[r2SCAN+rVV10] RbCdAuSe2 (space group Cmme): selenium 4p occupation number per atom = 5.0, centroid of the occupied Se 4p PDOS (E_VBM = 0) = -2.25 eV
[r²SCAN] orthorhombic CuPtGaO₄ (space group Imma, no. 74): atomic volume = 11 Å³/atom
[r²SCAN] Sc2CuN (space group Cmcm): formation energy per atom = -1.1 eV per atom
[r²SCAN] tetragonal HfTaCu (space group P4/nmm, no. 129): calculated SOC-corrected band gap = 0.00 eV